Computed values

We ran scalar-relativistic LDA on a two-atom system of uncharged Ga and Y in free space (lowest electronic state found, spin-unrestricted) (remark: unlike r2SCAN's) and found that its number of excess majority-spin electrons at a distance of 0.9 Å is 0.00.
When CH3CCH adsorbed on N/Ti-terminated TiN(100) is calculated with optB88-vdW//rev-vdW-DF2 (remark: the same calculation in rev-vdW-DF2 missed its lab check), the adsorption energy (negative values indicate binding) is -0.61 eV and the ΔE_f [CH₄(g)/H₂(g) reference] is 4.16 eV.